Calculated properties

Task: estimate the HSE06 hybrid DFT result for fluorine on the oxygen site (site 3 of 4) in lanarkite-type MoPb2O5 (1 in every 20 substituted) (remark: doubtful: two programs disagree under PBEsol).
Answer: largest single-site spin moment (m_max) 0.443 μ_B

Q: What does DFT (PBEsol) give for a neutral W vacancy in NbW2Mo5 (I4/mmm) (32-atom cell)?
A: The near-Fermi-level density of states (DOS, window half-width ≈ 0.4 eV) is 0.616 states/eV per atom.